1. clean Si(100)-p(2×2) buckled-dimer surface after addition of 3.4 Br atoms per nm², recoil ejection of Br from the surface, Br recoil perpendicular to and away from the surface, outermost site, 1 Br–Si surface bond, cell area 1.18 nm², 0 K: r2SCAN pre-recoil Br–Si bond distance between the kicked species and the surface 2.23 Å, Bader partial charge on the recoil bromine atom before it is kicked -0.66 e